Computed values

compound; system; method; remark; total electron-impact ionization cross section Q_ion(50 eV) [Å²]; total electron-impact ionization cross section Q_ion(70 eV) [Å²]; total electron-impact ionization cross section Q_ion(100 eV) [Å²]; total electron-impact ionization cross section Q_ion(200 eV) [Å²]; total electron-impact ionization cross section Q_ion(500 eV) [Å²]; total electron-impact ionization cross section Q_ion(1000 eV) [Å²]
gaseous MnEt(CO)4; name: tetracarbonyl(ethyl)manganese; binary-encounter-Bethe (BEB) theory on Hartree-Fock orbitals with an ωB97M-V threshold; "not checked against measurements; its ionization threshold is unsure"; 16.2; 18.2; 18.7; 16.1; 10.1; 6.33
gaseous Mo(C2Me2)(CO)5; name: (2-butyne)pentacarbonylmolybdenum; binary-encounter-Bethe (BEB) theory on Hartree-Fock orbitals with an ωB97M-V threshold; not checked against measurements; 24.3; 26.7; 26.8; 22.3; 13.6; 8.39
gaseous Pt(CO)2(py); name: dicarbonyl(pyridine)platinum; binary-encounter-Bethe (BEB) theory on Hartree-Fock orbitals with an ωB97M-V threshold; not checked against measurements; 21.7; 23.4; 23.3; 19.1; 11.6; 7.10
gaseous Y(NEtMe)2(OH); name: bis(ethylmethylamido)(hydroxo)yttrium; binary-encounter-Bethe (BEB) theory on G0W0 levels//ωB97X-D3(BJ); not checked against measurements; 29.5; 31.1; 30.2; 23.9; 14.0; 8.48
gaseous La(SH)2; name: bis(sulfanyl)lanthanum; binary-encounter-Bethe (BEB) theory on G0W0 levels//ωB97X-D3(BJ); not checked against measurements; 16.7; 16.4; 14.9; 10.9; 5.97; 3.52
gaseous HfCl2(OMe); name: dichloro(methoxo)hafnium; binary-encounter-Bethe (BEB) theory on G0W0 levels//ωB97X-D3(BJ); not checked against measurements; 15.4; 16.2; 15.6; 12.3; 7.16; 4.32
gaseous InMe(O2CH); name: (formato)(methyl)indium; binary-encounter-Bethe (BEB) theory on G0W0 levels//ωB97X-D3(BJ); not checked against measurements; 11.7; 12.7; 12.7; 10.6; 6.58; 4.09
gaseous P(NH2)(NHtBu)2; name: aminobis(tert-butylamino)phosphine; binary-encounter-Bethe (BEB) theory on Hartree-Fock orbitals with an ωB97M-V threshold; not checked against measurements; 29.1; 31.1; 30.4; 24.2; 14.2; 8.59
gaseous TiCl(NMe2)2; name: chlorobis(dimethylamido)titanium; binary-encounter-Bethe (BEB) theory on G0W0 levels//ωB97X-D3(BJ); not checked against measurements; 23.6; 24.9; 24.1; 19.1; 11.2; 6.79